{"compound": "Sr10Si6F", "space_group": "I-42m", "method": "r2SCAN meta-GGA", "nearest-neighbour spacing d(Si–Si) [angstrom]": 2.43, "nearest-neighbour Sr–F distance [angstrom]": 2.49, "nearest-neighbour Sr–Si distance [angstrom]": 3.24}